When Ge3C (Imm2) is calculated with GFN1-xTB (tight binding), the volume is 18.2 Å³ per atom.
We ran r2SCAN+D3(BJ) on NbSn₂S₆ (C2/m) (-1.5% uniaxial strain along [001]) and found that its volume is 22.1 Å³ per atom.